According to PBEsol, the (110) YScInN3 surface (space group I4mm) (4.7 Å thick film) has an E_vac − E_CBM of 3.02 eV. At the PBE+D3(BJ) level, a sheet of ordered SnS1.5Se0.5 (space group Pmn21) (2-layer) (remark: doubtful) shows an E_vac − E_CBM of 5.14 eV. According to PBE, the (010) surface plane of Ge2Sb2Te5 (GST225) (space group Cm) (12.2 Å thick film) has an E_vac − E_CBM of 4.04 eV. According to PBE, the (10-10) surface of TiSiC2 (space group P63mc) (11.1 Å film) has an E_vac − E_CBM of 2.97 eV. At the LDA level, a sheet of Al3In2GaTe3Se3 (remark: doubtful) shows an E_vac − E_CBM of 3.85 eV. According to PBEsol, the (110) surface of ScAlN2 (space group P4/mmm) (8.6 Å film) has an E_vac − E_CBM of 2.40 eV. At the HSE06 level, the (11-20) CuPt-ordered Ga0.5In0.5As surface (6.2 Å thick film) shows an E_vac − E_CBM of 4.40 eV. At the MS2 level, a sheet of CdCl2-type cadmium dibromide (space group R-3m) (2-layer) shows an E_vac − E_CBM of 3.80 eV. At the PBEsol level, the (11-20) SnSi2 surface (space group P3m1) (H-passivated thin film, t = 6.2 Å) shows an E_vac − E_CBM of 3.37 eV. At the r2SCAN+D3(BJ)+SOC level, the (110) cubic gallium monoarsenide surface (8.1 Å thick film) shows an E_vac − E_CBM of 3.88 eV. Experiment gives it an electron affinity of 4.07 eV (single crystal, (110) face, photoelectric threshold minus gap). According to PBE, the (11-20) surface of Ga2AlPAs2 (space group P3m1) (6.0 Å film) has an E_vac − E_CBM of 4.84 eV. At the HSE06@PBE level, a sheet of Sb2SeTe2 (space group R3m) (2-layer) (remark: doubtful) shows an E_vac − E_CBM of 4.73 eV. According to PBEsol, the (0001) surface of α-quartz SiO2 (space group P3221) (9.2 Å film) has an E_vac − E_CBM of 4.85 eV. Experimentally, SiO2 (phase not stated) has an electron affinity of 0.9 eV. At the HSE06@PBE level, a sheet of BN (boron nitride) (space group P-6m2) (1L) shows an E_vac − E_CBM of 0.98 eV. Measurements on BN (cubic, F-43m) find an electron affinity of -0.3 eV. At the PBE+D3(BJ) level, a sheet of BiSb5Te9 (space group Cm) (1L) shows an E_vac − E_CBM of 4.19 eV. According to vdW-DF-cx, a sheet of WMoTeSe3 has an E_vac − E_CBM of 3.73 eV. At the PBE level, the (010) In2Al3PAs4 surface (space group Imm2) (6.2 Å thick film) shows an E_vac − E_CBM of 4.85 eV. At the PBE+D3 level, the (11-20) InGaPAs surface (space group P3m1) (4.1 Å thick film) shows an E_vac − E_CBM of 3.65 eV. According to PBE, the (110) surface of zinc-blende AlP (space group F-43m) (15.6 Å film) has an E_vac − E_CBM of 4.46 eV. According to PBEsol, the (11-20) surface of GaAl3N4 (space group P3m1) (6.3 Å film) has an E_vac − E_CBM of 3.39 eV. According to PBE+D3(BJ), a sheet of InSbTe3 (space group R3m) (1 layer) (remark: doubtful) has an E_vac − E_CBM of 4.51 eV. At the PBEsol level, the (100) ordered PbS0.5Se0.5 surface (space group P4/nmm) (8.5 Å thick film) shows an E_vac − E_CBM of 3.54 eV. According to PBEsol, the (11-20) surface of AgGaSeTe (space group P3m1) (3.8 Å film) has an E_vac − E_CBM of 3.98 eV. At the PBE+D3(BJ) level, a sheet of TiAsCl (space group P3m1) (2-layer) (remark: doubtful) shows an E_vac − E_CBM of 4.47 eV.